{"compound": "hexagonal La2O3", "system": "N(O) defect, M_tot = 0 μ_B at q = +5, M_tot = 1 μ_B at q = +4", "method": "HISS", "remark": "an unsure charge correction; such values missed their lab check", "Franck–Condon relaxation energy in charge state +5 after a vertical transition from charge state +4 [eV]": 1.58, "mean number of phonons emitted (Huang–Rhys factor) on relaxing in charge state +5 from the charge +4 geometry": 49, "accepting-mode phonon energy ħΩ for charge state +5, along the +5/+4 configuration coordinate [meV]": 29, "Franck–Condon relaxation energy in charge state +4 after a vertical transition from charge state +5 [eV]": 1.61, "mean number of phonons emitted (Huang–Rhys factor) on relaxing in charge state +4 from the charge +5 geometry": 51, "accepting-mode phonon energy ħΩ for charge state +4, along the +5/+4 configuration coordinate [meV]": 28}
{"compound": "β-Si3N4 (0001) surface with NH2 and NH densities of 6.0 and 6.0 nm⁻², respectively", "system": "reaction N-H* + SiHCl3 → N-SiHCl2* + HCl (first ligand exchange), 1.50 nm² surface cell", "method": "ωB97M-V//r²SCAN+rVV10", "remark": "r2SCAN+rVV10 missed its lab check on barriers; a lower path may exist", "Ea from the adsorbed state [eV]": 0.60, "overall energy barrier including desorption (largest rise from any state to a later one) [eV]": 0.60}
{"compound": "amorphous SiO2 with 2.1 OSiMe3 and 2.1 OH groups per nm²", "system": "one impact of a neutral 50 eV Ar atom, normal incidence, aimed 0.1 Å from the highest Si atom, on a line passing 1.55 Å from H 1.8 Å above the top and 1.67 Å from H 1.9 Å above the top, slab at 0 K, depth measured below the host's highest atom, negative above it", "method": "r²SCAN molecular dynamics", "remark": "the total energy wasn't well conserved; one trajectory, not a mean; a learned potential made the glass", "slab KE at t = 24.6 fs [eV]": 20.22, "slab KE at t = 51.1 fs [eV]": 30.80, "slab KE at t = 74.4 fs [eV]": 22.98, "slab KE at t = 114.7 fs [eV]": 17.61, "slab KE at t = 317.2 fs [eV]": 15.67}
{"compound": "(110) facet of CuCl", "system": "reaction Cu* + CO(g) → Cu(CO)* at a top Cu atom (originally bonded to 3 Cl), 1.60 nm² surface cell", "method": "rev-vdW-DF2//r²SCAN+rVV10", "remark": "not checked against measurements; the whole slab distorted, so it may not be the real surface", "energy change on ligand uptake [eV]": -0.96}
{"compound": "surface reaction SiH(CH3)3_ads → Si(CH3)3_ads + H_ads on Ru(0001) with 5.9 × 10¹⁴ cm⁻² of preadsorbed CH3", "system": "surface cell area 1.02 nm²", "method": "rev-vdW-DF2", "remark": "this method missed its lab check on clean surfaces' barriers; the clean surface's value is doubtful", "transition-state energy relative to that on the clean surface, both referenced to the gas phase [eV]": 0.03}
{"compound": "rhombohedral LaAlO3", "space_group": "R-3c", "system": "Ru on La's site", "method": "DD-RSH-CAM", "Ru–O nearest-neighbour bond length for charge +3 [angstrom]": 1.77, "magnitude of the Ru displacement from its lattice site for defect charge +3 [angstrom]": 0.88, "Ru–O nearest-neighbour bond length for charge +1 [angstrom]": 1.92, "magnitude of the Ru displacement from its lattice site for defect charge +1 [angstrom]": 0.97, "Ru–O nearest-neighbour bond length for charge 0 [angstrom]": 1.93, "magnitude of the Ru displacement from its lattice site for defect charge 0 [angstrom]": 0.96}
{"compound": "non-crystalline TiSi2O6", "system": "reaction Si-O + H2O → Si-OH + H-O of one molecule with one Si-O bond, at one 1.64 Å bond picked for a low product, with the attacked Si bonded to 4 O, and the leaving O to 1 Si and 1 Ti at an angle of 140° to the bond, with the molecule beside it, before it reacts", "method": "r²SCAN+rVV10", "remark": "a learned potential made the glass; other bonds change too", "QTAIM charge of the attacked Si center [e]": 3.25, "Bader charge of the leaving oxygen [e]": -1.39, "Bader effective charge of the O atom originating from the molecule [e]": -1.30, "AIM charge on the hydrogen atom being transferred [e]": 0.68}
{"compound": "a regular Si-Si bond with added 2 Cl near the interface of SiO2 on Si(001) (model 2)", "system": "1.9 Å into the Si from interface 1", "method": "HSE06 hybrid DFT", "remark": "one site in one model; its depth differs with its charge", "spin-only total magnetic moment of the supercell, charge state 0 [μ_B]": 0.00}